## [Ni(C6H18N4)(H2O)2]²⁺ dissolved in water, octahedral, triplet, ligand bound by 4 amine N; ligand, in any protonation state: triethylenetetramine
B3LYP-D4/C-PCM with 12 explicit outer waters results
mean bond length from Ni to the ligand's amine N: 2.116 Å
mean bond length from Ni to water: 2.159 Å
number of hydrogen bonds donated to the outer waters: 6
number of hydrogen bonds accepted from the outer waters: 2